Calculated properties

Task: estimate the r2SCAN + T-matrix and Boltzmann transport result for Mo on Si's site in 4H-SiC (space group P63mc) (4H polytype, quasi-cubic (k) Si site, charge +1, 1 unpaired electron, no free-carrier scattering, averaged over directions) (remark: this method missed its lab check on dopants that give free carriers; the defect's scattering is probably a little low; leaves out scattering by the defect's spin or reorientation; rough, as it's largely extrapolated to long waves; rough, as its electronic state depends on the k-points).
Answer: κ_lat(300 K) at a defect concentration of 1×10²¹ cm⁻³ 59.5 W/m-K

Q: What does HSE06 (partly with r2SCAN force constants) + T-matrix and Boltzmann transport give for Rh_{Si} in silicon-I (neutral charge state with 1 unpaired electron) (remark: the same calculation in r2SCAN missed its lab check; leaves out scattering by the defect's spin or reorientation; rough, as its electronic state depends on the k-points)?
A: The phononic thermal conductivity at 300 K with 1 × 10¹⁷ defects per cubic centimeter is 169 W/m-K, the κph (T = 300 K, n_def = 1 × 10¹⁸ cm⁻³) is 151 W/m-K, the phononic thermal conductivity at 300 K with 1 × 10¹⁹ defects per cubic centimetre is 104 W/m-K and the lattice thermal conductivity κL (300 K, 1e20 defects/cm³) is 42.1 W/m-K.

Task: estimate the PBEsol (partly with r2SCAN force constants) + T-matrix and Boltzmann transport result for H on N's site in beta-Si3N4 (space group P63/m) (2c (on the threefold axis) N site, charge -2, H relaxed off the site, like an interstitial beside a vacancy, no free-carrier scattering, 1e20 defects/cm³, averaged over directions) (remark: the same calculation in r2SCAN missed its lab check on dopants that give free carriers; this method makes the pure crystal's conductivity far too high; rough, as an atom is too loosely held to be harmonic).
Answer: κ_lat at 300 K with the defects modeled as pure mass disorder 153 W/m-K

Q: What does r2SCAN + T-matrix and Boltzmann transport give for Br_{O} in beta-gallia (space group #12) (O site (CN = 3, two octahedral Ga neighbors), defect charge +1, defect density 1e20 cm^-3, carrier scattering of phonons excluded, lattice constants a > c > b) (remark: this method missed its lab check on dopants that give free carriers; the defect's scattering is probably a little low)?
A: The lattice thermal conductivity along the a axis at 300 K is 12.0 W/m-K, the κph (∥ b, T = 300 K) is 18.1 W/m-K and the κ_lat normal to the ab plane at 300 K is 15.5 W/m-K.

Q: What does PBEsol (partly with r2SCAN force constants) + T-matrix and Boltzmann transport give for interstitial Cl in zinc-blende BP (space group F-43m) (charge +1, no free-carrier scattering, 1e20 defects/cm³) (remark: the same calculation in r2SCAN missed its lab check on dopants that give free carriers; from a small supercell, whose images affect the defect strongly)?
A: The lattice thermal conductivity κL at 300 K for a boundary mean free path of 20 nm is 26.3 W/m-K, the lattice thermal conductivity κL at 300 K for a boundary mean free path of 100 nm is 58.8 W/m-K and the lattice thermal conductivity κL at 300 K for a boundary mean free path of 1000 nm is 107 W/m-K.

Task: estimate the r2SCAN + T-matrix and Boltzmann transport result for Ge_{Te} in cubic zinc telluride (q = -2, defect density 1×10²⁰ cm⁻³, without phonon-carrier scattering) (remark: this method missed its lab check on dopants that give free carriers; the change in the bonds probably reaches beyond the atoms calculated).
Answer: κ_lat at 300 K with the defects modeled as pure mass disorder 16.9 W/m-K

Q: What does r2SCAN + T-matrix and Boltzmann transport give for a vacant O lattice site in indium gallium zinc oxide (space group #160) (1×10^20 uncharged defects per cm³ at oxygen positions with 1 Zn and 3 In in the first shell, ordered lattice) (remark: this method missed its lab check; the real, disordered material conducts heat much less well; a lower structure may have been missed; this charge state may not be the stable one)?
A: The κL ∥ c at 300 K is 12.7 W/m-K.

Q: What does r2SCAN + T-matrix and Boltzmann transport give for Gd_{In} in bixbyite indium sesquioxide (space group #206) (In position of site symmetry C2, charge state 0, defect density 1E20/cm³) (remark: this method missed its lab check)?
A: The κ_lat at 300 K with the defects modeled as pure mass disorder is 13.2 W/m-K and the κL (300 K, defect IFC perturbation only) is 13.2 W/m-K.